DFT results

| Formula | Functional | Remark | ΔE_sub (Ti from Ti(s), Si to Si(s)) [eV] | Segregation energy ΔE_seg referenced to a like site 5.1 Å beneath the surface (negative values favour this site) [eV] |
|---|---|---|---|---|
| Ti in place of one Si atom in the top plane of the Si/Ti-terminated Ti5Si3(0001) surface | rev-vdW-DF2 | this method missed its lab check on pure metals | 2.53 | -0.48 |